{"compound": "TiRhCoAl", "space_group": "P4mm", "method": "r2SCAN meta-GGA", "in-plane ρλ product [10⁻¹⁶ Ω m²]": 10.81, "ρλ product along [001] [10⁻¹⁶ Ω m²]": 43.58}
{"compound": "CdZn2S3 (cadmium zinc sulfide)", "space_group": "No. 119", "method": "DFT (PBEsol)", "theoretical minimum direct band gap [eV]": 1.557}